chlorothiazide (C7H6ClN3O4S2) in P1, triclinic, +1.5% biaxial strain in the (001) plane
functional: DD-r2SCANH
computed direct band gap: 6.285 eV

K2ScInO4 in P-6m2, hexagonal, +2% biaxial strain in the (0001) plane
functional: CAM-B3LYP
computed direct band gap: 6.776 eV